Calculated properties

compound	space group	system	theory	remark	result
Ti(N(CH3)2)2 adsorbed on Al-terminated γ-TiAl(110)	-	-	optB88-vdW//rev-vdW-DF2	the same calculation in rev-vdW-DF2 missed its lab check	formation energy (against Ti(s), CH4(g), NH3(g) and H2(g)) 0.92 eV
decomposition SiH₂I₂* → SiH₂I* + I* over Ni-terminated δ-Ni₂Si(100), indexed with b < a < c	-	-	RPBE//rev-vdW-DF2	not checked against measurements; an adsorbate has partly split; a pose with a barely broken bond is lower	reaction energy (each species adsorbed separately) -1.03 eV
amorphous indium gallium zinc oxide with an atomic ratio of In:Ga:Zn = 4:1:1	-	O atom (bonded to 2 In and 1 Ga; 1.77 Å from the defect) at interstitial H (charge +1; as a hydroxyl; nearest metals Ga at 2.4 Å, In at 2.6 Å, In at 2.6 Å, In at 2.9 Å and Ga at 3.2 Å)	DFT-r2SCAN	such values missed their lab check; a learned potential made the glass	quadrupole coupling C_Q of ¹⁷O 3.53 MHz; field-gradient asymmetry η 0.75
Cu	Fm-3m	(3 -1 1) surface, unreconstructed, vicinal to (100)	RPBE on rescaled PBEsol geometries	not checked against measurements	surface energy 1.3 J/m2